Computed values

the 180° domain wall on (100) in polar orthorhombic (Pca21) ZrO2, with the tetragonal pattern reversed and the polar layers in register, strained across the polar axis by 0% along a and +1.5% along b / DFT-r2SCAN (remark: not checked against measurements) / domain wall energy per unit area 291.9 mJ/m² / barrier for the whole domain wall to move one step, with oxygen crossing the cation plane 13.8 mJ/m² / polarization jump across the wall, with O passing through the cation plane 137.9 μC/cm2
180° wall between polar domains on the (10-10) plane of wurtzite AlN, the zigzag inversion boundary IDB*, at -4% biaxial strain across the polar axis / r2SCAN+rVV10 (remark: not checked against measurements) / domain wall energy per unit area 303 mJ/m² / E_a for one-step motion of the whole domain wall, per unit area 820.8 mJ/m² / electric field that suppresses the barrier to collective motion of the entire domain wall at 0 K 40 MV/cm / polarization change across the domain wall 310.0 μC/cm2
the 180° domain wall on (010) in polar orthorhombic (Pca21) HfO2, with the tetragonal pattern reversed and the polar layers in register, which is locally Pbca, strained across the polar axis by 0% along a and -3% along b / r2SCAN+rVV10 (remark: not checked against measurements) / domain wall energy per unit area -79.1 mJ/m² / barrier for the whole domain wall to move one step, with oxygen crossing the cation plane 186.5 mJ/m² / field that removes the barrier for the whole wall to move at 0 K (with oxygen crossing the cation plane) 11 MV/cm / polarization jump across the wall, with O passing through the cation plane 133.0 μC/cm2 / expansion perpendicular to the domain wall -4 pm
180° wall with an (100) wall plane in the polar o-phase (Pca2_1) of Hf0.5Zr0.5O2, with the tetragonal pattern reversed and the polar layers in register, cations ordered in planes that alternate along c, at -2% biaxial strain across the polar axis / DFT-r2SCAN (remark: not checked against measurements) / domain wall energy per unit area 179.3 mJ/m² / barrier for the whole domain wall to move one step, with oxygen crossing the cation plane 45.2 mJ/m² / polarization jump across the wall, with O passing through the cation plane 133.3 μC/cm2